Computed values

We ran PBEsol ΔSCF on HSE06 geometries on a Ge atom (bonded to 2 Ge at 2.46 Å and 1 Si at 2.46 Å; 2.1 Å from the defect's centre; 4.7 Å into the Si0.5Ge0.5 from the interface) at a Si vacancy (charge -2; 3.5 Å into the Si0.5Ge0.5 from the interface) in a stack of pseudomorphic Si0.5Ge0.5 on Si(001) (remark: atoms' shifts narrowly missed their lab check; one small model of the interface) and found that its ΔEB(Ge 2p) with respect to the mean EB inside the Si0.5Ge0.5 without the defect is -0.81 eV, its germanium 2p chemical shift excluding final-state screening, referred to the average photoemission line inside the Si0.5Ge0.5 without the defect is -0.73 eV and its final-state contribution to the Ge 2p binding-energy shift relative to the mean line inside defect-free Si0.5Ge0.5 is -0.08 eV.